1. an isolated pair of neutral Mg and Hg atoms, lowest electronic state found, head-on collision, by centre-of-mass energy: scalar-relativistic Hartree-Fock (remark: not checked against measurements) internuclear separation at closest approach for E = 1 eV 2.500 angstrom, internuclear separation at closest approach for E = 3 eV 2.084 angstrom, internuclear separation at closest approach for E = 10 eV 1.674 angstrom, internuclear separation at closest approach for E = 30 eV 1.354 angstrom, internuclear separation at closest approach for E = 100 eV 1.055 angstrom, internuclear separation at closest approach for E = 300 eV 0.800 angstrom